| compound | space group | system | theory | remark | result |
|---|---|---|---|---|---|
| TiMnS4 | P2/m | I substituting for S (next to 1 Mn and 2 Ti), 1 in 24 | DFT-LDA | - | density of states within about 0.4 eV of the Fermi level 0.440 states/eV per atom; spin polarisation near the Fermi level -32.27 %; net spin moment of the cell 17.1 μB; largest spin moment on one atom 2.682 μB |
| AuCu5Sn5Bi | P1, #1 | Au_i⁰, supercell of 24 atoms | r²SCAN | - | density of states within about 0.4 eV of the Fermi level 0.333 states/eV per atom |
| Ir4Ni5 | I4/mmm, #139 | V_Ni⁰ (next to 8 Ir and 4 Ni), supercell of 27 atoms | r²SCAN | - | mean outward shift of the defect site's first shell of neighbours -0.029 Å; largest shift of a host atom 0.061 Å |
| (11-20) CoCuAl3 surface | R3m, #160 | thickness t = 6.8 Å | HSE | - | calculated band gap 0.00 eV |
| LaBiO4 | C2/c, #15 | - | TM | doubtful: it includes the strain energy of another functional's geometry | formation energy -2.11 eV per atom |
| (010) Rh2Pd13 surface | P-1, #2 | thickness t = 11.6 Å | SevenNet-l3i5 (machine-learned potential) | - | surface energy 1.21 J/m² |
| (110) BSi2P surface | I-42d, #122 | thickness t = 5.3 Å | HSE | doubtful: the k-mesh, or the interpolation on it, may be too coarse | calculated band gap 0.00 eV |
| (110) Hf4ZrC2N3 surface | C2/m, #12 | thickness t = 9.1 Å | r2SCAN+rVV10+SOC | - | work function 3.98 eV |
| ordered GeS0.125Se0.75Te0.125 | P1, #1 | - | r2SCANh | doubtful: it relaxed to a cell whose proportions differ from the given one's by over 8% | calculated widest gap near the Fermi level 0.753 eV; calculated gap between filled and empty levels 0.753 eV |
| (100) Cs2MgBr4 surface | I4/mmm, #139 | thickness t = 10.7 Å | HSE | - | electron affinity 1.64 eV |
| La13Zn2 | P-1 | Cd substituting for Zn, 1 in 4 | SevenNet-0 (machine-learned potential) | doubtful: it relaxed to a cell whose proportions differ from the given one's by over 8% | substitution energy -0.07 eV |
| Ni3Sn2 | R-3m | - | r²SCAN | - | volume 15.4 Å³ per atom |